First-principles data

According to HSE06-D3(BJ)//r2SCAN+rVV10, the reaction O-H* + Ru(acac)2(CO)2 → O-Ru(acac)(CO)2* + Hacac (Ru(acac)2(CO)2 = bis(acetylacetonato)dicarbonylruthenium) at a full inhibitor layer of (dimethylamino)trimethylsilane (bound by SiMe3(NMe2) + H* → SiC3H9* + C2H7N; 2.8 per nm²), less one molecule per cell, on a-SiO2 with an OH site density of 4.1 sites/nm² (1.45 nm² cell) (remark: not checked against measurements; one patch of a glass that a learned potential made; the slab has a lower form; the top may be a constrained point on the way into the layer) has a transition-state energy (relative to the separated reactants) of 0.88 eV and a shift of the transition-state energy by the inhibitor (inhibited less uninhibited surface, each at its best site) of 1.28 eV.